First-principles data

C11b Ti$_{2}$Pd, vanadium-on-Ti substitution, 25% V by WC -> density of states within about 0.4 eV of the Fermi energy 1.050 states/eV per atom
Nb$_{2}$Cr$_{3}$Fe (R$\bar{3}$m), Ta-on-Nb substitution, 1 in 8 by GGA-PBEsol -> density of states within about 0.4 eV of the Fermi energy 1.296 states/eV per atom, spin polarization P close to the Fermi level 6.24 %, total magnetization of the cell 5.601 μB, largest local spin magnetic moment μ$_{spin}$ 0.916 μB
Fe$_{5}$Pt$_{3}$ (Cmmm) by r2SCAN meta-GGA -> density of states within about 0.4 eV of the Fermi energy 0.661 states/eV per atom, spin polarization P close to the Fermi level -60.15 %, largest local spin magnetic moment μ$_{spin}$ 3.205 μB
Heusler LiNi2Ge (Fm-3m), neutral Ge vacancy, 32-atom cell by rev-vdW-DF2 -> density of states within about 0.4 eV of the Fermi energy 0.572 states/eV per atom
Hf$_{3}$ZrSe$_{3}$Te$_{5}$ (P3m1), Bi-on-Te substitution (site 1 of 5), 1 in 20 by rVV10 -> density of states within about 0.4 eV of the Fermi energy 0.270 states/eV per atom
TiIr$_{2}$Ga (P4/mmm), Hf-on-Ti substitution, 1 in 8 by LDA (VWN) -> density of states within about 0.4 eV of the Fermi energy 0.520 states/eV per atom
Cd$_{2}$SnGeAs$_{4}$ (I$\bar{4}$2m), neutral interstitial Cu, 32-atom cell by HISS -> density of states within about 0.4 eV of the Fermi energy 0.109 states/eV per atom
Mg$_{5}$Zn (Pmmm), Ag-on-Zn substitution, 1 in 12 by r2SCAN meta-GGA -> density of states within about 0.4 eV of the Fermi energy 0.364 states/eV per atom
HfIr2Zn (Fm-3m), Ga substituting for Zn, 1 in 8 by HSE06 hybrid DFT (remark: doubtful) -> density of states within about 0.4 eV of the Fermi energy 0.269 states/eV per atom
ZrPd$_{12}$Bi$_{3}$ (P4/mmm), neutral Bi monovacancy (site 2 of 2), 32-atom cell by HSE06 hybrid DFT -> density of states within about 0.4 eV of the Fermi energy 0.327 states/eV per atom
Zr$_{5}$Pb$_{3}$ (P6$_{3}$/mcm), neutral Pb antisite on the Zr site (5-fold site), 32-atom cell by r2SCAN meta-GGA -> density of states within about 0.4 eV of the Fermi energy 0.672 states/eV per atom
Ti$_{5}$Ge$_{3}$ (P$\bar{3}$1m), Ga-on-Ge substitution, 1 in 18 by r2SCAN meta-GGA -> density of states within about 0.4 eV of the Fermi energy 0.671 states/eV per atom
YPd$_{2}$Al (P6$_{3}$/mmc) by HSE06 hybrid DFT -> density of states within about 0.4 eV of the Fermi energy 0.474 states/eV per atom
Ti$_{2}$NbSi$_{2}$ (P4/mbm), Mn-on-Ti substitution, 1 in 12 by HSE03 -> density of states within about 0.4 eV of the Fermi energy 0.411 states/eV per atom, spin polarization P close to the Fermi level 4.75 %, total magnetization of the cell 2.714 μB, largest local spin magnetic moment μ$_{spin}$ 3.773 μB
W$_{2}$TiMoTe$_{8}$ (Pmm2) by rev-vdW-DF2 -> density of states within about 0.4 eV of the Fermi energy 0.449 states/eV per atom
V$_{4}$GaC$_{3}$ (P6$_{3}$/mmc) by v2-sregTM -> density of states within about 0.4 eV of the Fermi energy 0.424 states/eV per atom